| crystal | system | theory | remark | ΔEB(O 1s, initial state) with respect to the pristine-film O average [eV] | O 1s binding energy shift in the initial-state approximation, relative to the same atom without the defect [eV] |
|---|---|---|---|---|---|
| amorphous InGaZnO4 | O atom (neighbours Ga at 1.86 Å (which has 5 O), Ga at 1.88 Å (4 O), In at 2.31 Å (4 O), In at 2.42 Å (6 O); 3.77 Å from the defect) at an O vacancy (charge 0; the missing O was bonded to 3 In and 1 Zn; nearest metals In at 1.7 Å, Zn at 1.7 Å, In at 2.3 Å, In at 2.6 Å and Ga at 3.6 Å) | DFT (r2SCAN) | not checked against measurements; a learned potential made the glass; with the core hole its sign may differ | 0.28 | -0.32 |